DFT results

crystal & space group & functional & remark & heat of formation [eV/atom] \\
\hline
Cu6 N1 Zn2 & Fm-3m, cubic & r2SCAN-L & - & 0.1 \\
La1 Ni1 Ru1 Si2 & I-4m2, tetragonal & r2SCAN+rVV10 & - & -0.8 \\
B1 In1 Ti2 Zr1 & P4/mmm, tetragonal & PET-OMat-S (machine-learned potential) & - & -0.4 \\
Hg1 S2 Sn1 & R-3m, rhombohedral & DFT-HSE06 & - & -0.2 \\
As2 Cs1 Na3 Rb2 & R-3m, rhombohedral & vdW-DF3-opt2 & - & -0.4 \\
MgIr2In & P4/mmm & vdW-DF2 & - & -0.3 \\
As1 Co4 Ge3 La2 & Amm2, orthorhombic & DFT-PBEsol & - & -0.7 \\
Pd1 Pt1 Si2 Ti1 Zr1 & I2₁2₁2₁, orthorhombic & DFT-r2SCAN & - & -0.9 \\
Co5 Cu4 La2 Ni1 & Cmmm, orthorhombic & PET-OMat-S (machine-learned potential) & - & -0.1 \\
Cl6 Ge1 K2 & I4/m, tetragonal & TM & - & -1.5 \\
O3 Sr1 & Aea2, orthorhombic & MACE-MPA-0 (machine-learned potential) & doubtful: it relaxed to a cell whose proportions differ from the given one's by over 8% & -1.6 \\
As3 Ga3 In2 P2 & Imm2, orthorhombic & DFT-r2SCAN & - & -0.4 \\
Ge1 S1 Sn1 Te1 & C2/m, monoclinic & SevenNet-l3i5 (machine-learned potential) & - & -0.2 \\
Hf3Ni2Cu & P4/mmm & LAK & doubtful: it includes the strain energy of another functional's geometry & -0.2 \\
Mo2IrCuAl2 & F222 & DFT (LDA) & doubtful: it includes the strain energy of another functional's geometry & -0.2 \\
Ir1 P1 Te1 & Pca2₁, orthorhombic & DFT-PBEsol & - & -0.6 \\
Au1 Na1 S2 & Pmmm, orthorhombic & DFT (LDA) & - & -0.5 \\
CsNa2BN2 & I4/mmm & DFT (LDA) & - & -0.9 \\
Al4 As2 Ga1 Sb3 & I-4m2, tetragonal & TM & - & -0.1 \\
InAl3N2As2 & P3m1 & r2SCAN+SOC & - & -0.5 \\
TaW2MoSi8 & Cmmm & DFT-PBEsol & - & -0.5 \\
Ge3 Lu4 S4 Si1 & I-42m, tetragonal & DFT-r2SCAN & - & -1.4 \\
C1 Ge2 & I4₁/amd, tetragonal & vdW-DF-C09 & doubtful: it includes the strain energy of another functional's geometry & 0.6 \\
Ga1 Sr5 & P4/mmm, tetragonal & r2SCAN+D3(BJ) & doubtful: it includes the strain energy of another functional's geometry & -0.1 \\